DFT results

Within r2SCAN, Cd substituting for Mg (next to 4 Mg and 4 Zr) in Mg2ZrRh (F-43m) (1 in 16) is found to have a substitution energy E_sub of -0.3 eV.